r2SCAN+U+rVV10 gives a (101)-oriented surface of antipovite (Cu₅O₁₀P₂) a surface energy σ of 0.99 J m-2.
DFT-r2SCAN gives RhCd₇Hg₈O₁₆ (010) (C2/m, #12) a surface energy σ of 0.52 J m-2.
DFT-r2SCAN gives double perovskite TaScBa₂O₆ (211) a surface energy σ of 1.46 J m-2.
r2SCAN+rVV10 predicts that CuSbTe (100) (C2/m, #12) has a surface energy σ of 0.18 J m-2.
r2SCAN+rVV10 gives ZnCu₂SiTe₂S₂ (111) (Fmm2, #42) (remark: may be polar) a surface energy σ of 0.72 J m-2.
DFT-r2SCAN predicts that the (20-21) surface of Nb4SiC2 (P63/mmc) has a surface energy σ of 2.30 J m-2.
DFT-r2SCAN gives Pt₃Sc₃Li₂ (21-30) (P6₃/mcm, #193) a surface energy σ of 1.25 J m-2.
DFT-r2SCAN gives Al₃Rh₆Fe (102) (P2₁/m, #11) a surface energy σ of 2.32 J m-2.